Calculations on a (112̄0)-oriented YbHgSn surface [P6₃mc] (4.8 Å thin film) with DFT-r2SCAN (remark: doubtful: the cells may differ in a second way, such as a distortion that only some of them made, so their differences needn't come from the stated change) yield a density of states within about 0.2 eV of the Fermi level of 0.579 states/eV per atom.

Calculations on a (010) film of Ag3O4 (about 9 Å thick, with N for the outermost O) with DFT-r2SCAN yield a density of states within about 0.2 eV of the Fermi level of 0.368 states/eV per atom.

Calculations on a thin film exposing the (112̄0) face of Hf₂ZnN (thickness: approx. 10 Å, indexing: ordered cell, substitution: Mn for outermost Zn) with DFT-HSE06 yield a density of states within about 0.2 eV of the Fermi level of 0.372 states/eV per atom, a spin polarisation near the Fermi level of -3.30 % and a largest spin moment on one atom of 4.221 μB.

Calculations on YInBi₂ [P4/mmm] with DFT-r2SCAN yield a density of states within about 0.2 eV of the Fermi level of 0.476 states/eV per atom and a mean Fermi velocity of 7.247 10⁵ m/s.

Calculations on the (110) surface of HfIrCoAl [F-43m] (6.5 Å film) with DFT (LDA) yield a density of states within about 0.2 eV of the Fermi level of 0.659 states/eV per atom and a largest spin moment on one atom of 0.000 μB.

With DFT (LDA), we obtain for NbMo₂ [P3̄m1] a density of states within about 0.2 eV of the Fermi level of 0.592 states/eV per atom.

With r2SCAN+SOC, we obtain for the (100) surface of Mg2YAu [Cmcm] (10.9 Å film) a density of states within about 0.2 eV of the Fermi level of 0.620 states/eV per atom.

With DFT-r2SCAN, we obtain for La₃In₂Ga₂ [C2/m] a density of states within about 0.2 eV of the Fermi level of 0.723 states/eV per atom.

With DFT-r2SCAN, we obtain for a (110)-oriented Ba₃Zn₄Ge₂ surface [C2/m] (4.1 Å thin film) (remark: doubtful) a density of states within about 0.2 eV of the Fermi level of 0.360 states/eV per atom.

Calculations on a (001)-oriented Mg₆Ga₅Al surface [Immm] (12.8 Å thin film) with r2SCAN+D3(BJ)+SOC yield a density of states within about 0.2 eV of the Fermi level of 0.351 states/eV per atom.

Calculations on the (110) surface of MoRu2Ni2 [I4mm] (3.7 Å film) with DFT-PBEsol yield a density of states within about 0.2 eV of the Fermi level of 1.500 states/eV per atom.

With DFT (LDA), we obtain for MgSc₃Pd₂ [P4/mmm] a density of states within about 0.2 eV of the Fermi level of 0.902 states/eV per atom.

With vdW-DF3-opt1, we obtain for a thin film exposing the (110) face of Zr₃Ti₂Zn (around 9 angstroms thick, outermost titanium swapped out for manganese) a density of states within about 0.2 eV of the Fermi level of 1.085 states/eV per atom.

Calculations on a (110)-oriented Hf₄PdCu surface [P4/mmm] (11.2 Å thin film) with r2SCAN+D3(BJ)-ATM yield a density of states within about 0.2 eV of the Fermi level of 0.713 states/eV per atom.

Calculations on CaCuAs [I4₁md] with DFT (LDA) yield a density of states within about 0.2 eV of the Fermi level of 0.303 states/eV per atom.

With AM05, we obtain for a (101̄1)-oriented KRuO₃ surface [R3̄m] (4.5 Å thin film) a density of states within about 0.2 eV of the Fermi level of 0.793 states/eV per atom.

Calculations on a (001)-oriented SrCa₄Au₂ surface [P2₁/m] (8.1 Å thin film) with AM05 yield a density of states within about 0.2 eV of the Fermi level of 0.546 states/eV per atom.

With DFT-HSE06, we obtain for Ti₇Mn₂ [C2/m] a density of states within about 0.2 eV of the Fermi level of 0.638 states/eV per atom.

With DFT-PBEsol, we obtain for a (001)-oriented Pd₄As surface [P4̄2₁c] (11.3 Å thin film) a density of states within about 0.2 eV of the Fermi level of 0.633 states/eV per atom.

With DFT-PBEsol, we obtain for a (110)-oriented RuCo₂Ni₂Al₅ surface [P4mm] (6.2 Å thin film) a density of states within about 0.2 eV of the Fermi level of 0.566 states/eV per atom and a largest spin moment on one atom of 0.244 μB.

With DFT (LDA), we obtain for the (11-20) surface of ZrCo2P2 [P-3m1] (7.3 Å film) a density of states within about 0.2 eV of the Fermi level of 0.948 states/eV per atom.

With AM05, we obtain for the (100) surface of Mg6AuGa [I4/mmm] (7.4 Å film) a density of states within about 0.2 eV of the Fermi level of 0.367 states/eV per atom.

Calculations on Ni₃CuAl₂ [Cmmm] with DFT-HSE06 yield a density of states within about 0.2 eV of the Fermi level of 0.304 states/eV per atom.

Calculations on a thin film exposing the (101̄0) face of FeCo₄Pt (around 10 angstroms thick, outermost cobalt swapped out for palladium) with DFT-r2SCAN yield a density of states within about 0.2 eV of the Fermi level of 0.646 states/eV per atom, a spin polarisation near the Fermi level of -57.36 % and a largest spin moment on one atom of 3.329 μB.